Simulation summary

- Mn3Fe intermetallic (#139), (100) face, 5.2 Å thick layer: PET-OMat-S (machine-learned potential) surface energy 2.77 J/m²
- In5PAs4 (I4/mmm), (100) surface, 6.0 Å film: WC (remark: doubtful: it includes the strain energy of another functional's geometry) surface energy 0.77 J/m²
- Pd5Zn2Al (I4/mmm), (100) surface, 4.0 Å film: PET-OMat-S (machine-learned potential) surface energy 1.27 J/m²
- Fe5Co2Pt2Ni (P4mm), (110) surface, 5.7 Å film: r2SCAN+rVV10 (remark: doubtful: it includes the strain energy of another functional's geometry) surface energy 2.64 J/m²